Calculated properties

We ran HSE06 hybrid DFT on an O vacancy near the interface of orthorhombic Hf0.5Zr0.5O2(100) on amorphous SiO2 (1.8 Å into the orthorhombic Hf0.5Zr0.5O2 from interface 2, at a site bonded to 1 Hf + 2 Zr) (remark: one site in one model; this method missed its lab check) and found that its effective correlation energy U (charge 0) is 0.99 eV and its effective correlation energy U (charge -1) is -0.10 eV. When interstitial O in amorphous In-Ga oxide (In:Ga = 1:2) (at a site where it rests at charge 0 as a peroxide ion, with O bonded to Ga at 2.01 Å, Ga at 2.10 Å, In at 2.45 Å, and O bonded to Ga at 1.94 Å, In at 2.33 Å) is calculated with HSE06 (relaxed in HSE06) (remark: a learned potential made the glass; not checked against measurements, and a related check on crystals missed; one site in one model), the effective correlation energy U is -1.02 eV. When the +2 charge state of the peroxide created when holes self-trap in amorphous 1:3:2 In-Ga-Zn oxide (located within a few Å of an O atom contributing to the VBM, whose bonds were originally 1.89 and 1.98 Å to Zn and 2.04 Å to In) is calculated with HSE06 (relaxed in HSE06) (remark: a learned potential made the glass; not checked against measurements, and a related check on crystals missed; one site in one model), the effective correlation energy U is -0.03 eV. When O_i in amorphous Ga$_2$O$_3$ (peroxo species when q = 0, r(O–Ga) = 1.93, 2.05 Å and, for the partner atom, r(O′–Ga) = 1.85, 2.02 Å) is calculated with HISS (remark: a learned potential made the glass; not checked against measurements, and a related check on crystals missed; a single hole may be bound too weakly; one site in one model), the effective correlation energy U is -0.85 eV. When interstitial O in amorphous InGaZnO4 (at a site where it rests at charge 0 as a peroxide ion, with O bonded to In at 2.22 Å, and O bonded to Ga at 1.92 Å, Ga at 2.08 Å, In at 2.39 Å) is calculated with r2SCAN meta-GGA (remark: a learned potential made the glass; not checked against measurements, and a related check on crystals missed; a single hole may be bound too weakly; one site in one model; includes a lasting rearrangement of the glass), the effective correlation energy U is 0.14 eV. When the +2 charge state of the peroxide created when holes self-trap in amorphous 1:1:4 In-Ga-Zn oxide (averaged over sites at the valence band maximum) is calculated with HSE06 (relaxed in HSE06) (remark: a learned potential made the glass; not checked against measurements, and a related check on crystals missed), the effective correlation energy U is -0.58 eV. When amorphous gallium zinc oxide (Ga:Zn = 1:5 in atomic ratio) with interstitial oxygen (where at net charge 0 the defect is a peroxide dumbbell, its two O ends bound to Zn at 2.01/2.05/2.08 Å and 2.00/2.14 Å respectively) is calculated with HSE06 hybrid DFT (remark: a learned potential made the glass; not checked against measurements, and a related check on crystals missed; a single hole may be bound too weakly; one site in one model; includes a lasting rearrangement of the glass; a lower form of another sort isn't counted), the effective correlation energy U is -1.30 eV. We ran r2SCAN meta-GGA on N-doped amorphous Ga-Zn-O (one N_O, Ga:Zn = 5:1) (at an O site with original Ga–O bond lengths of 1.83, 1.86 and 1.93 Å) (remark: a learned potential made the glass; not checked against measurements, and a related check on crystals missed; a single hole may be bound too weakly; one site in one model; includes a lasting rearrangement of the glass) and found that its effective correlation energy U is 0.47 eV.